First-principles data

According to HSE06, a C atom (bonded to 4 Si at 1.85 to 1.94 Å; 3.1 Å from the defect's centre; 3.8 Å into the 4H-SiC from the interface) at a C vacancy (charge +2; 6.9 Å into the 4H-SiC from the interface) in a stack of SiO2 layer on the 4H-SiC(11-20) surface (remark: one small model of the interface) has an intrinsic-atomic-orbital (IAO) charge of C (ground state) of -1.03 e.